Calculated properties

CrMnSe$_{4}$ [P2/m] by r2SCAN+rVV10 -> length of lattice vector a 5.642 Å, b lattice parameter 3.553 Å, length of lattice vector c 6.141 Å, crystallographic density D$_{x}$ 5.704 g/cm³, average nearest-neighbor distance ⟨d$_{NN}$⟩ 2.479 Å, β (conventional cell) 90.20 degrees
YSc6InN8 [C2/m], O substituting for N (next to 4 Sc and 2 Y), 1 in 16 by DFT-r2SCAN -> length of lattice vector a 10.24 Å, b lattice parameter 4.569 Å, length of lattice vector c 9.121 Å, mean dopant-site bond length (CN = 6) 2.341 Å, volume change per atom -0.364 %
YbRu2Ge2 [I4/mmm], Ag substituting for Ru, 1 in 10 by DFT-PBEsol -> length of lattice vector a 4.171 Å, length of lattice vector c 10.06 Å, mean dopant-site bond length (CN = 4) 2.543 Å, volume change per atom 0.746 %
Mg$_{2}$TiRh$_{4}$In [P4/mmm], Sn$_{In}$ center, site fraction 1/4 by DFT-r2SCAN -> length of lattice vector a 4.367 Å, length of lattice vector c 6.296 Å, mean dopant-site bond length (CN = 14) 2.887 Å, volume change per atom -0.061 %
Ca$_{3}$Ta$_{3}$WN$_{8}$ [R$\bar{3}$m] by DFT-r2SCAN -> length of lattice vector a 6.204 Å, length of lattice vector c 16.84 Å
Ba$_{2}$IrO$_{4}$ [I4/mmm], Ca$_{Ba}$ center, site fraction 1/10 by DFT-r2SCAN -> length of lattice vector a 3.993 Å, length of lattice vector c 13.26 Å, mean dopant-site bond length (CN = 9) 2.648 Å, volume change per atom -1.552 %
Y3Rh2AuZn3 [P31m] by DFT-r2SCAN -> length of lattice vector a 7.228 Å, length of lattice vector c 3.853 Å
Ti$_{2}$VRuO$_{6}$ [R3] by DFT-r2SCAN -> length of lattice vector a 5.107 Å, length of lattice vector c 13.79 Å
La$_{2}$Ir$_{5}$Ni$_{5}$ [Pmmm], Pt$_{Ir}$ center (next to 4 Ir and 4 Ni), site fraction 1/10 by DFT-r2SCAN -> length of lattice vector a 4.022 Å, b lattice parameter 5.263 Å, length of lattice vector c 8.986 Å, mean dopant-site bond length (CN = 8) 2.601 Å, volume change per atom 0.284 %
FeIr$_{6}$Pt [P4/mmm], Ru$_{Ir}$ center (next to 2 Fe, 8 Ir and 2 Pt), site fraction 1/24 by DFT-r2SCAN (remark: doubtful) -> length of lattice vector a 3.842 Å, length of lattice vector c 7.649 Å, mean dopant-site bond length (CN = 12) 2.703 Å, volume change per atom -0.163 %
Cr4BiSe8 [R-3m], Fe substituting for Cr (site 1 of 2), 1 in 8 by DFT-PBEsol -> length of lattice vector a 7.111 Å, length of lattice vector c 20.52 Å, mean dopant-site bond length (CN = 6) 2.476 Å, volume change per atom -0.821 %
CoGa$_{5}$ [I4/mcm], Cd$_{Ga}$ center (2-fold site), site fraction 1/20 by DFT-r2SCAN -> length of lattice vector a 6.272 Å, length of lattice vector c 9.613 Å, mean dopant-site bond length (CN = 2) 2.531 Å, volume change per atom 1.194 %